DFT results

According to MACE-MPA-0 (machine-learned potential), V2Ga3Si [No. 43] has a B0 of 74 GPa.

At the PBEsol+DMFT level, Mn2IrRhCo2Al2 [No. 115] shows a largest local d moment surviving at long times in the paramagnet of 3.545 μB and a maximum equal-time d-shell moment of 3.715 μB.

According to r²SCAN+D3(BJ), a two-dimensional crystal of HfSHBr [No. 160] (1 layer) has a cleaving energy of 0.39 J m-2.

At the r²SCAN+rVV10 level, the (001) surface of TaW4Mo [No. 11] (15.5 Å film) shows a surface formation energy of 3.79 J m-2.

At the MN15-L level, La3Te4 [No. 220] shows an average DOS within approximately ±0.4 eV of the Fermi level of 0.703 states/eV per atom.

At the DFT-r2SCAN level, the (10-10) surface of Au6GeBi2 [No. 164] (10.1 Å film) (remark: doubtful: it includes the strain energy of another functional's geometry) shows a surface formation energy of 0.50 J m-2.

At the DFT-HSE06 level, Pd4Ni2Ge2Si [Amm2] shows a calculated bandgap energy of 0.00 eV.

At the DFT-HSE06 level, the (100) surface of Hf2PdSi2 [No. 71] (7.6 Å film) shows an average DOS within approximately ±0.2 eV of the Fermi level of 0.606 states/eV per atom.

According to PET-OMAD-S (machine-learned potential), the Ge_Al defect (site 4 of 4) in ordered Sc0.375In0.125Al0.5N [No. 8] (1 in 8) has a substitutional energy of 3.38 eV.

According to DFT-HSE06, a (100) thin film of Nb2Au (about 8 Å thick, with W for the outermost Nb) (remark: doubtful: the average over energy may be far from the value at the Fermi level itself, and can even change the other way) has an average DOS within approximately ±0.2 eV of the Fermi level of 0.583 states/eV per atom.

At the DFT-r2SCAN level, the (101) surface of V5WRu4 [No. 123] (11.7 Å film) shows a surface formation energy of 3.08 J m-2.

At the DFT-PBEsol level, the Pd_Ir defect (13-fold site) in Ti5MnIr6 [No. 71] (1 in 12) shows a substitutional energy of 0.56 eV.

At the r²SCAN+SOC level, the (110) surface of CaYAuGe [No. 216] (5.0 Å film) shows a calculated bandgap energy of 0.48 eV.

According to DFT-HSE06, the (100) surface of RbCaCl3 [P4/mbm] (11.0 Å film) has an ionisation energy of 7.99 eV.

According to MACE-MPA-0 (machine-learned potential), a neutral Ir vacancy (site 1 of 2) in Zr2MnIr2NiAl2 [P-4m2] (32-atom cell, from the pure elements) has a formation enthalpy of 2.10 eV.

At the DFT-r2SCAN level, CuNiAl12 [No. 148] shows a power reflection coefficient at 589 nm of 76.08 %, a refractive index at 589 nm of 2.728, a k (589 nm) of 5.632, a refractive index at 193 nm of 0.390 and a k (193 nm) of 2.393.

According to DFT-PBEsol, the Bi_i[0] defect in Ca2BiSbO6 [No. 146] (40-atom cell, from the pure elements) has a formation enthalpy of 4.39 eV.

According to DFT-HSE06, the (0001) surface of Nb2W4Mo3 [No. 164] (8.2 Å film) (remark: doubtful: it includes the strain energy of another functional's geometry) has a surface formation energy of 3.36 J m-2.

At the DFT-r2SCAN level, the Sb_S defect (10-fold site) in Sr2Bi2O2S3 [No. 12] (1 in 9) shows an a of 13.03 Å, a unit-cell edge length b of 4.011 Å, a lattice constant c of 9.576 Å, an average distance from the impurity site to the 10 nearest atoms of 3.345 Å and a relative variation of the volume per atom of 2.708 %.

At the DFT-PBEsol level, a neutral Eu vacancy in EuAu2Ge2 [I4/mmm] (25-atom cell) shows an average DOS within approximately ±0.4 eV of the Fermi level of 1.395 states/eV per atom, a spin polarisation in the vicinity of the Fermi level of 72.98 %, a total magnetic moment per cell of 27.24 μB and a maximum site-projected spin moment of 6.756 μB.

At the HISS+SOC level, a (010) thin film of LaPTe (about 8 Å thick (on the ordered crystal's own axes)) shows a calculated direct band gap of 0.368 eV.

At the rev-vdW-DF2 level, TiBr2 [No. 8] (remark: doubtful: it relaxed to a cell whose proportions differ from the given one's by over 8%) shows a hole effective mass (harmonic mean over directions) of 0.918 m_e.

At the r²SCAN+SOC level, the (11-20) surface of HfTi2C2 [No. 166] (7.9 Å film) (remark: doubtful: it includes the strain energy of another functional's geometry) shows a surface formation energy of 2.93 J m-2.

At the vdW-DF3-opt1 level, the (001) surface of TaCu [No. 129] (15.1 Å film) shows an average DOS within approximately ±0.2 eV of the Fermi level of 1.026 states/eV per atom.

According to PET-OMat-S (machine-learned potential), V3P [No. 82] has a G_Hill of 91.12 GPa, an aggregate Young's modulus Y (VRH) of 235.3 GPa, an elastic constant C11 of 285.9 GPa, an elastic constant C12 of 148.3 GPa, an elastic constant C13 of 122.8 GPa and an elastic constant C33 of 330.5 GPa.

According to rVV10, a two-dimensional crystal of Hf3V2S10 [No. 12] (2 layers) has a magnetic moment per atom of 0.13 μ_B/atom.

According to DFT (LDA), Co4CuAl5 [No. 123] has an average DOS within approximately ±0.4 eV of the Fermi level of 0.418 states/eV per atom.

At the DFT-HSE06 level, the (101) surface of AgCu5Zn4 [No. 123] (11.4 Å film) (remark: doubtful: the k-mesh, or the interpolation on it, may be too coarse) shows an average DOS within approximately ±0.2 eV of the Fermi level of 0.235 states/eV per atom.

According to MACE-MPA-0 (machine-learned potential), the Hf_Mo defect (site 4 of 5) in TiMo11 [No. 12] (1 in 33) has a substitutional energy of 0.06 eV.

According to vdW-DF-cx, a neutral Sn-on-Ni antisite (site 1 of 3) in Sr2Ni4SnSb3 [P-4m2] (30-atom cell, from the pure elements) (remark: doubtful: it includes the strain energy of another functional's geometry) has a formation enthalpy of 1.22 eV.

According to DFT-PBEsol, the Ag_Ni defect (next to 3 Ge, 3 Ni, 1 Pt and 3 Si) in Pt3Ni5Ge3Si5 [No. 8] (1 in 10) has a substitutional energy of 2.12 eV.

According to SCAN, the (100) surface of ordered Mg0.5Cd0.5S [No. 33] (3.5 Å film) has a calculated bandgap energy of 3.27 eV.